DFT results

Q: What does rev-vdW-DF2 give for the band of the Si-O stretch of O bonded to Hf and Si (mixed with the O-C stretch of CH2 bonded to C and O; one mode per cell) at the reacting site after the step O-H* + Hf(OEt)4 → O-Hf(OEt)3* + EtOH on α-cristobalite SiO₂(101) surface with 4.9 single silanol groups per nm² (A_cell = 1.6 nm²) (remark: the product may have lower forms)?
A: The bond length averaged over the stretching bonds is 1.605 Å.